zinc-blende SiGe (F-43m), Pt on Si's site, an ordered alloy, charge +1, spin 1/2, about C3v symmetry, nucleus: Pt with 4 Ge at 2.42 to 2.43 Å, part of the defect and with the most spin | HSE06 (remark: transition-metal guests' couplings missed their lab check; sensitive to the k-mesh; much of the isotropic part may be the PAW potential's error; the orbital term is left out, and may be large) | A$_{iso}$(¹⁹⁵Pt): -254 MHz
baddeleyite (ZrO$_{2}$), substitutional Pt on the Zr site (PtZr), charge +2, spin 1, about C1 symmetry, nucleus: Pt with 6 O at 1.93 to 1.98 Å, part of the defect, 1.96 Å from the atom with the most spin | DD-PBE0 on HSE06 geometries (remark: transition-metal guests' couplings missed their lab check; a lower, rearranged state exists; much of the isotropic part may be the PAW potential's error; the orbital term is left out, and may be large) | A$_{iso}$(¹⁹⁵Pt): -526 MHz